| Formula | Space group | Case | Theory | Remark | Result |
|---|---|---|---|---|---|
| zinc-blende GaAs | F-43m | pair made of a silicon substitutional on gallium and the hydrogen interstitial, energetically preferred configuration in each charge state | DD-r²SCAN | - | lowest eigenvalue of the elastic dipole tensor in charge state 0 (positive for lattice expansion) -1.1 eV; P_2 (q = 0), elastic dipole tensor eigenvalue with P_1 ≤ P_2 ≤ P_3 (positive for expansion) 0.1 eV; elastic dipole tensor, max. principal value (q = 0, > 0 for expansion) 0.1 eV |
| sinoite (Si2N2O) | - | pair made of an aluminum substitutional on silicon and a phosphorus substitutional on silicon, charge +1, spin 1/2, about C1 symmetry, nucleus: P with 1 O at 1.52 Å and 3 N at 1.64 to 1.65 Å, part of the defect, 4.05 Å from the atom with the most spin | hybrid DFT (HSE06) | the isotropic part lacks core polarization | ³¹P principal hyperfine coupling constant (smallest in magnitude) -0.23 MHz; ³¹P principal hyperfine coupling constant (intermediate in magnitude) -1.39 MHz; strongest principal phosphorus-31 hyperfine coupling -1.46 MHz |
| β-Si3N4(0001) with 6.0 NH2 and 6.0 NH per nm² | - | band of the rock of NH2 bonded to Si (mixed with the bend of NH bonded to two Si; the lower in wavenumber of 2 such; one mode per cell) at the reacting site before the step N-MoF5* + N2H4 → N-MoF4(NHNH2)* + HF (earlier: MoF6 binds at N-H and loses F as HF; one surface proton had also moved), 1.5 nm² cell | rev-vdW-DF2 | not checked against measurements | infrared intensity I_⊥ (per cell, field perpendicular to the surface plane) 0.3 km/mol |
| amorphous indium gallium zinc oxide with an atomic ratio of In:Ga:Zn = 1:3:6 | - | O atom (bonded to 1 In and 3 Zn at 1.95 to 2.16 Å), non-defective cell, melt-quench realization 5 | LAK on r²SCAN geometries | such values missed their lab check; a learned potential made the glass | ¹⁷O quadrupole coupling C_Q (eQV_zz/h) 1.97 MHz |
| Zr substituting for Ru at the Σ3 (111)[1-10] symmetric tilt grain boundary in RuAl with the CsCl structure | - | one solute per 0.62 nm² of boundary area | DFT-PBEsol | not checked against measurements; the fracture surfaces are metastable | solute-induced change in the work of separation per solute atom in the Rice-Wang model, lowest-energy site on either fracture surface (negative = embrittling) -1.83 eV |
| gaseous Cu(acac)(SMe2) | - | name: (acetylacetonato)(dimethyl sulfide)copper | G0W0@ωB97X-D3(BJ)//ωB97X-D3(BJ) | not checked against measurements | binding energy of occupied level 13, counted from the highest, with levels of like energy grouped 13.2 eV; binding energy of occupied level 14, counted from the highest, with levels of like energy grouped 13.7 eV; binding energy of occupied level 15, counted from the highest, with levels of like energy grouped 13.9 eV; binding energy of occupied level 16, counted from the highest, with levels of like energy grouped 14.5 eV; binding energy of occupied level 17, counted from the highest, with levels of like energy grouped 15.0 eV; binding energy of occupied level 18, counted from the highest, with levels of like energy grouped 15.4 eV |
| amorphous indium gallium zinc oxide with an atomic ratio of In:Ga:Zn = 1:1:2 | - | O atom (neighbours Zn at 2.00 Å (which has 4 O), Zn at 2.02 Å (4 O), Zn at 2.03 Å (4 O), In at 2.17 Å (6 O); 3.62 Å from the defect) at an O vacancy with one H 3.4 Å away (charge -1; as H on metal; the missing O was bonded to 1 Ga and 3 Zn; the metals nearest to the vacant site are Zn at 1.5 Å, Ga at 1.6 Å, Zn at 2.8 Å, Zn at 3.3 Å and Zn at 3.4 Å) | HSE06 ΔSCF on r²SCAN geometries | not checked against measurements; a learned potential made the glass; metals trap two of the electrons, and in HSE06 such forms are almost never as stable as charge +1; without the cell's charged background, about 0.2 eV higher per unit of positive charge | E_B(O 1s) − ⟨E_B(O 1s, defect-free film)⟩ -0.45 eV |
| Ir thermal ALD process Ir(CH2CHCH2)(CO)3/NH3/H2 on Ir(111) | - | doses: 10 Pa for 2 s then 100 Pa for 10 s then 100 Pa for 10 s, with 5 s purges | a mean-field microkinetic model on rev-vdW-DF2 (worse than guessing on published processes) | this model missed its lab check; the model has no sink for the precursor's carbon, so any that stays limits growth; by-products leave only because the model's crowding weakens their binding; unlimited, CVD-like growth from an endless supply of gas, with solid C favoured | net growth per cycle of iridium at a deposition temperature of 100 °C 3.0 atoms/nm²; net growth per cycle of iridium at a deposition temperature of 300 °C 17 atoms/nm²; net growth per cycle of iridium at a deposition temperature of 400 °C 1300 atoms/nm² |